Task: estimate the DD-r2SCANH with spin-orbit coupling result for Li2Sr2Ge5O13 in P-1.
Answer: theoretical band gap 7.08 eV

Task: estimate the HSE06 result for rhombohedral NaNbO₃ in R3c.
Answer: theoretical band gap 4.30 eV
Measurements on NaNbO3 (Pbcm) find a band gap of 3.48 eV.

Task: estimate the HSE06+D3 result for AlTe in P63/mmc.
Answer: theoretical band gap 1.12 eV

Q: What does HSE06 give for CaY2S4 in Pnma?
A: The theoretical band gap is 2.42 eV.

Q: What does G0W0 with spin-orbit coupling give for orthorhombic Bi₂GeO₅ in Pnma?
A: The theoretical band gap is 3.13 eV.
As measured, Bi2GeO5 (orthorhombic, Cmc21) has an optical gap of 3.35 eV (powder, nanostructure, from absorption edge near 370 nm, nanosheet microflowers, UV-vis diffuse reflectance).

Task: estimate the HSE06 result for monoclinic MgCd₂Te₃ in Cc.
Answer: theoretical band gap 2.07 eV

Task: estimate the HSE06 result for hexagonal Na₈SnO₆ in P6₃cm.
Answer: theoretical band gap 2.56 eV

Q: What does HSE06 give for Bi3SbSe6 in R3m?
A: The theoretical band gap is 0.68 eV.

Q: What does HSE06 give for tetragonal Ga₃AlP₄ in I4̄2m?
A: The theoretical band gap is 2.28 eV.

Q: What does r2SCAN+rVV10 give for orthorhombic CuHgSI in Pna2₁?
A: The theoretical band gap is 0.93 eV.

Q: What does r2SCAN give for Rb2PdF5 in P4/mmm?
A: The theoretical band gap is 1.19 eV.

Task: estimate the HSE06 result for orthorhombic Cd₃Zn₂TeSe₄ in Imm2.
Answer: theoretical band gap 1.27 eV

Task: estimate the HSE06 result for monoclinic Al₂C₄As₂N₂H₁₆S₇ in C2/c.
Answer: theoretical band gap 3.80 eV

Task: estimate the DD-RSH-CAM with spin-orbit coupling result for Mg2ZnS3 in Cc.
Answer: theoretical band gap 5.02 eV

Q: What does HSE06 give for rhombohedral NaLuO₂ in R3̄m?
A: The theoretical band gap is 5.59 eV.

Task: estimate the HSE06+D3 result for rhombohedral Sb₂TeSe₂ in R3̄m.
Answer: theoretical band gap 0.43 eV

Q: What does HSE06+D3 give for InSiTe3 in P-31m?
A: The theoretical band gap is 0.79 eV.

Q: What does r2SCANh give for orthorhombic PbTi₂O₆ in Pbcn?
A: The theoretical band gap is 3.17 eV.

Q: What does an optimally tuned hybrid with spin-orbit coupling give for calcite LuBO3 in R-3c?
A: The theoretical band gap is 8.40 eV.

Task: estimate the HSE06 result for N2O in Pnma.
Answer: theoretical band gap 7.55 eV

Q: What does HSE06 give for minrecordite (CaZn(CO₃)₂)?
A: The theoretical band gap is 6.17 eV.

Task: estimate the HSE06 result for hexagonal K₄Au₆S₅ in P6̄2c.
Answer: theoretical band gap 2.29 eV

Q: What does DD-r2SCANH with spin-orbit coupling give for orthorhombic MgZnS₂ in Pna2₁?
A: The theoretical band gap is 4.93 eV.

Q: What does HSE06 give for orthorhombic Cr₂SiO₄ in Fddd?
A: The theoretical band gap is 4.09 eV.